Simulation summary

H interstitial defect in the vicinity of the orthorhombic Hf₀.₅Zr₀.₅O₂(100)/a-SiO₂ interface, 4.1 Å into the orthorhombic Hf0.5Zr0.5O2 from interface 2, bonded to 1 O at charge +1, bonded to 1 Hf + 2 Zr at charge -1 | DFT-HSE06 (remark: one site in one model; one charge is only metastable; the H stays a proton, with its electrons on the stack's own atoms; its depth differs with its charge; this method missed its lab check) | ε(+1/0) − E_VBM (orthorhombic Hf₀.₅Zr₀.₅O₂): 5.82 eV | transition level below conduction band of orthorhombic Hf0.5Zr0.5O2 (+1/0): -0.26 eV | trap energy ET − EV for the +1/0 transition, with respect to the a-SiO₂ valence band: 6.22 eV | EC − Et (+1/0, a-SiO₂): 1.26 eV